First-principles data

Q: What does LC-ωPBE-D3(BJ)/SMD//B3LYP-D4 with no outer waters give for the aqueous equilibrium [MoO4]²⁻ + C2H5NO2 ⇌ [MoO3(C2H4NO2)(OH)]²⁻ (ligand, in any protonation state: glycinate) (remark: not checked against measurements, and ωB97M-V/SMD's mean absolute error on binding constants is 8.1 log units)?
A: The log_10 K (25 °C) is -3.8.

Task: estimate the ωB97M-V/SMD//B3LYP-D4 with no outer waters result for the aqueous-phase complexation reaction TaO(OH)3(H2O)2 + C4H6O6 ⇌ Ta(C4H4O6)(OH)3(H2O) + 2 H2O (ligand, in any protonation state: L-tartrate) (remark: not checked against measurements, and ωB97M-V/SMD's mean absolute error on binding constants is 8.1 log units).
Answer: log_10 K (25 °C) 12.5 and ΔG°_rxn(25 °C) -71.2 kJ/mol

Q: What does PBE0-D3(BJ)/SMD//B3LYP-D4 with 12 explicit outer waters give for the aqueous-phase complexation reaction WO(C6H4O2)(OH)2(H2O) + C6H6O2 ⇌ WO(C6H4O2)(C6H5O2)(OH) + 2 H2O (ligand, in any protonation state: catecholate) (remark: not checked against measurements, and ωB97M-V/SMD's mean absolute error on binding constants is 1.8 log units)?
A: The log_10 K (25 °C) is 1.5.

Q: What does r2SCAN-D4/SMD//B3LYP-D4 with no outer waters give for the reaction [WO4]²⁻ + C3H4O4 ⇌ [WO2(C3H2O4)(OH)2]²⁻ in aqueous solution (ligand, in any protonation state: malonate) (remark: not checked against measurements, and ωB97M-V/SMD's mean absolute error on binding constants is 8.1 log units)?
A: The log_10 K (25 °C) is 9.2.

Q: What does LC-ωPBE-D3(BJ)/SMD//B3LYP-D4 with no outer waters give for the reaction [SiO(OH)3]⁻ + C2H2O4 ⇌ [Si(C2O4)(OH)3]⁻ + H2O in aqueous solution (ligand, in any protonation state: oxalate) (remark: not checked against measurements, and ωB97M-V/SMD's mean absolute error on binding constants is 8.1 log units)?
A: The log_10 K (25 °C) is 12.9.

Task: estimate the ωB97M-V/SMD//B3LYP-D4 with 12 explicit outer waters result for the reaction of [Ti(H3SiO4)(OH)(H2O)4]²⁺ with H4SiO4 in water to give [Ti(H3SiO4)2(H2O)4]²⁺ and H2O (ligand, in any protonation state: silicate) (remark: not checked against measurements, and ωB97M-V/SMD's mean absolute error on binding constants is 1.8 log units).
Answer: log_10 K (25 °C) -2.0 and ΔG°_rxn(25 °C) 11.3 kJ/mol

Task: estimate the PBE0-D3(BJ)/SMD//B3LYP-D4 with no outer waters and a literature proton hydration energy result for the reaction [Sb(OH)3] + Cl⁻ + H⁺ ⇌ [SbCl(OH)2] + H2O in aqueous solution (remark: not checked against measurements, and ωB97M-V/SMD's mean absolute error on binding constants is 8.1 log units).
Answer: log_10 K (25 °C) 9.6

Q: What does ωB97M-V/SMD//B3LYP-D4 with 12 explicit outer waters plus a DLPNO-CCSD(T) correction found without them give for the reaction [VO2(H2O)4]⁺ + C2H5NO2 ⇌ [VO(C2H5NO2)(OH)2(H2O)2]⁺ + H2O in aqueous solution (ligand, in any protonation state: glycinate) (remark: not checked against measurements, and ωB97M-V/SMD's mean absolute error on binding constants is 1.8 log units)?
A: The log_10 K (25 °C) is -4.5.